Calculated properties

With HSE06-D3(BJ)//r²SCAN+rVV10, we obtain for the etch step (*GeH)(*Si)2SiH + H2O2(g) → (*Si)2SiH(OH) + *GeH(OH) (H2O2 breaking the Si-Ge dimer bond) on hydrogen-passivated Si0.5Ge0.5(100)-2×1 surface with a single H bonded to every dimer atom (initial d(Si–H) = 1.49 Å, d(Si–Si) = 2.35 and 2.36 Å, d(Si–Ge) = 2.46 Å at the reacting Si, 2.46 Å bond cleaved, 1.22 nm² supercell) (remark: its k-points omit Γ, so the gap may be too wide; one random arrangement of the alloy) a calculated band gap of the thin slab before the reaction step, including surface states of 2.07 eV, a slab HOMO energy vs. vacuum before the reaction step of -5.26 eV, an E_LUMO (slab, before reaction, vs. vacuum) of -3.19 eV, a calculated E_LUMO − E_HOMO of the reacted thin slab (surface states counted, any gas product removed) of 2.11 eV, a highest occupied energy level of the slab relative to vacuum after the reaction step and removal of any gaseous product of -5.29 eV and a vacuum-aligned lowest unoccupied level of the product slab, free of gaseous products of -3.18 eV. Calculations on the reaction O-H* + O-Ta(NMe2)4* → (O)2Ta(NMe2)3* + HNMe2 (later ligand exchange; following O-H* + Ta(NMe2)5 → O-Ta(NMe2)4* + HNMe2; the grafted Ta is bonded to one O of the surface) on α-cristobalite SiO2(101) with a single-silanol density of 4.9 nm⁻² (cell area 1.63 nm²) with HSE06-D3(BJ)//r²SCAN+rVV10 yield a calculated thin-slab band gap including surface states before the reaction of 4.72 eV, a slab HOMO energy vs. vacuum before reaction of -5.68 eV, a pre-reaction slab LUMO (vs. vacuum) of -0.96 eV, a calculated electronic gap of the thin slab model with its surface states following the reaction and release of any volatile product of 4.19 eV, a highest occupied level of the slab relative to the vacuum level after the reaction and removal of any gaseous product of -5.70 eV and a vacuum-aligned lowest empty level of the slab after reaction and purge of any gaseous product of -1.51 eV. Calculations on the reaction Cl* + H* → HCl(g) (recombinative desorption) at two bonded surface atoms (Al-Cl and N-H) on otherwise clean AlN(11-20) (1.07 nm² cell) with r²SCAN+rVV10 (remark: its k-points omit Γ, so the gap may be too wide) yield a calculated thin-slab band gap including surface states before the reaction of 3.58 eV and a calculated electronic gap of the thin slab model with its surface states following the reaction and release of any volatile product of 4.03 eV. With HSE06-D3(BJ)//r²SCAN+rVV10, we obtain for the etch step *NH + HCl(g) → Cl (on 1 Si) + *NH-H (HCl splitting its H-Cl bond; once the site has reacted with 1 HCl) on bare β-Si3N4(10-10) (1.32 nm² cell) a calculated band gap of the thin slab before the reaction step, including surface states of 2.95 eV, a slab HOMO energy vs. vacuum before the reaction step of -5.82 eV and an E_LUMO (slab, before reaction, vs. vacuum) of -2.87 eV. Calculations on the etch step *Al + *OH + HF(g) + HF(g) → *Al-F + HF(g) + H2O(g) (HF turning OH into H2O, with a second HF as the proton's relay) on hydroxylated α-Al2O3(1-102) slab with a terminal OH density of 4.1 nm⁻² and a bridging OH density of 4.1 nm⁻² (cell area 1.22 nm²) with HSE06-D3(BJ)//r²SCAN+rVV10 (remark: the saddle covers only a later part of the step) yield a calculated electronic band gap of the thin slab in the transition structure, with surface states included of 6.12 eV. With HSE06-D3(BJ)//r²SCAN+rVV10, we obtain for the reaction Si-H* + AlEt3 → Si-Et* + AlHEt2 (ligand's swap with surface hydrogen) on H:Si(100)-2×1 with both atoms of every dimer singly terminated (cell area 1.18 nm²) (remark: its k-points omit Γ, so the gap may be too wide) a calculated thin-slab band gap including surface states before the reaction of 2.12 eV, a slab HOMO energy vs. vacuum before reaction of -5.50 eV, a pre-reaction slab LUMO (vs. vacuum) of -3.38 eV, a calculated thin-slab band gap with surface states for the activated complex of 2.08 eV, a calculated electronic gap of the thin slab model with its surface states following the reaction and release of any volatile product of 2.11 eV and a highest occupied level of the slab relative to the vacuum level after the reaction and removal of any gaseous product of -5.30 eV. Calculations on the reaction In(CH3)3(g) → In(CH3)2* + CH3* (dissociative adsorption; In(CH3)2 goes to the P atom and CH3 to the In atom) at two top atoms that face each other across a trough (bare In and bare P) on clean InP(110) slab (cell area 1.47 nm²) with HSE06-D3(BJ)//r²SCAN+rVV10 (remark: its k-points omit Γ, so the gap may be too wide; the saddle covers only a later part of the step; the saddle may be that of another motion) yield a calculated thin-slab band gap with surface states for the activated complex of 2.26 eV. Calculations on the etch step *ZrF4 + HCl(g) → *ZrF4-Cl + H (on 1 O), where Cl is shared with Zr (HCl splitting its H-Cl bond) on fluorinated monoclinic ZrO2(-111) carrying 18.0 F per square nanometre (site Zr initially bonded to O at 1.97, 1.99, 2.24 Å and F at 2.02, 2.07, 2.16, 2.36 Å, 1.33 nm² cell) with r²SCAN+rVV10 (remark: the product is barely a minimum; the surface is metastable, as it has a lower form) yield a calculated bandgap of the thin slab with surface states in the adsorbed-product configuration of 3.72 eV.